## SnSi2Ge3 (Pmn21)
GGA-PBE results
remark: doubtful: the gap is so narrow that the bands may be inverted
mh* (harmonic average over directions): 0.045 m_e